Computed values

When a (101)-oriented surface of Pd-Ag compound Pd2Ag in I4/mmm (terminated by a half layer of Ag over Pd) is calculated with r2SCAN meta-GGA, the surface energy is 1.54 J/m².
We ran r2SCAN meta-GGA on the (100) surface of LiCa2C3H in P4/mbm (ending in Ca over C) and found that its surface energy is 1.42 J/m².